| crystal | symmetry | functional | result |
|---|---|---|---|
| TiSn4 | No. 65 | r2SCAN+D3(BJ) | formation energy -0.16 eV per atom |
| AgSc2AsSe2 | No. 119 | DFT-HSE06 | electron effective mass 1.03 electron masses |